We ran r2SCAN+rVV10 on a free-standing (011) film of 8 cation layers cut from polar orthorhombic (Pca21) HfO2 (polar axis c, with 3 HF taken up on each face per 37 Å² cell) (remark: not checked against measurements) and found that its mean cation Bader charge in cation layer 1 (counted from the polarization's positive face) is 2.69 e, its mean cation Bader charge in cation layer 2 (counted from the polarization's positive face) is 2.67 e, its mean cation Bader charge in cation layer 3 (counted from the polarization's positive face) is 2.66 e, its mean cation Bader charge in cation layer 4 (counted from the polarization's positive face) is 2.66 e, its mean cation Bader charge in cation layer 5 (counted from the polarization's positive face) is 2.66 e and its mean cation Bader charge in cation layer 6 (counted from the polarization's positive face) is 2.66 e.
When a vacuum-separated Hf0.5Zr0.5O2 (-111) slab containing 5 cation layers and constructed from the monoclinic structure (space group P21/c) (alternating Hf and Zr planes, 4 H2O adsorbed per 44 Å² cell on each surface) is calculated with r2SCAN+rVV10 (remark: not checked against measurements; some molecules are loosely bound and turn easily; sensitive to the arrangement of H), the mean cation Bader charge in cation layer 1 (counted from the face with the higher vacuum level) is 2.67 e, the mean cation Bader charge in cation layer 2 (counted from the face with the higher vacuum level) is 2.67 e, the mean cation Bader charge in cation layer 3 (counted from the face with the higher vacuum level) is 2.67 e, the mean cation Bader charge in cation layer 4 (counted from the face with the higher vacuum level) is 2.67 e and the mean cation Bader charge in cation layer 5 (counted from the face with the higher vacuum level) is 2.67 e.
We ran r2SCAN+rVV10 on an isolated slab with 5 metal-atom layers built from bulk non-polar Pbcn ZrO2 in the (111) orientation (reference cell for hkl: 5.0 × 5.6 × 5.2 Å, O → NH substitutions per face: 2 per 48 Å²) (remark: not checked against measurements; the Pbcn crystal isn't quite a minimum; it may have no barrier to the lower form; only metastable) and found that its mean cation Bader charge in cation layer 1 (counted from the surface, mean of both faces) is 2.58 e, its mean cation Bader charge in cation layer 2 (counted from the surface, mean of both faces) is 2.67 e and its mean cation Bader charge in cation layer 3 (counted from the surface, mean of both faces) is 2.69 e.